| Crystal | Space group | System | Theory | Remark | Result |
|---|---|---|---|---|---|
| Mg3ZnTi2O8 | R-3m | - | r2SCAN+D3(BJ) | - | orientationally averaged effective hole mass (harmonic average) 1.524 m_0 |
| YAgOS | R-3m | - | HSE | - | enthalpy of formation -2.11 eV atom⁻¹ |
| PtCu2Al | P4/mmm | - | HSE | - | enthalpy of formation -0.55 eV atom⁻¹ |
| Be3Zn3S5Se | P3m1 | - | r2SCAN+D3(BJ) | doubtful: it includes the strain energy of another functional's geometry | enthalpy of formation -1.04 eV atom⁻¹ |
| InAg4Sn | C2/m | - | GAM | doubtful: it relaxed to a cell whose proportions differ from the given one's by over 8% | density of states N(E) averaged over approximately EF ± 0.2 eV 0.283 states/eV per atom |
| InHCl | Immm | - | HSE | - | calculated minimum direct band gap 3.139 eV |
| LaPt4Al3 | R-3m | under biaxial strain of +1.5% in the (11-20) plane | optB88-vdW | - | calculated energy band gap 0.00 eV |
| Cu2CdSiSSe3 | Cm | uniaxial strain ∥ [100]: -0.8% | TM | - | longitudinal stress in uniaxial tension (+) or compression (−) -0.544 GPa |
| WRu5Al4 | P4/mmm | - | SevenNet-l3i5 (machine-learned potential) | - | lowest q = 0 optical phonon frequency ν_opt (minus sign if imaginary) 38.13 1/cm |
| ZrNi2Si2 | I4/mmm | - | r2SCAN+SOC | - | density of states N(E) averaged over approximately EF ± 0.2 eV 0.549 states/eV per atom |
| Ca3Ga2Sb4 | C2/c | - | r2SCAN+SOC | doubtful: the gap is so narrow that the bands may be crossed or inverted | calculated energy band gap 0.07 eV |
| CsRbCaCl4 | I4mm | - | DFT-LDA | - | calculated energy band gap 4.98 eV |
| Cs2SiClBr5 | I4mm | - | GGA-PBEsol | - | C33 17.53 GPa; C44 7.63 GPa; isotropic Poisson ratio (VRH) 0.263; longitudinal sound speed in the polycrystalline material 2.143 km s⁻¹; transverse acoustic velocity vT in polycrystalline form 1.215 km s⁻¹; Debye temperature from elastic constants 126.0 K |
| Li2Ge2AsP | Pm | - | PET-OMat-S (machine-learned potential) | doubtful: the cell and its end members may not have kept one structure | energy relative to the composition-weighted average of LiGeP and LiGeAs in their R3m forms 3.751 meV/atom |
| WAl5 | R32 | - | HSE | - | calculated energy band gap 0.00 eV |
| Nb2B | R3m | - | r²SCAN | without LO-TO splitting | highest optical phonon frequency at Γ 857 1/cm |